DFT results

formula & space group & method & bulk modulus [GPa] \\
\hline
BaSr5GaBiO2 & P4/mmm & SevenNet-l3i5 (machine-learned potential) & 29 \\